First-principles data

HSE06 predicts that Ge₃Si₃N₈ (space group P-6) has a calculated largest spacing between adjacent energy levels near the Fermi level of 4.865 eV and a calculated energy gap between occupied and unoccupied states of 4.865 eV.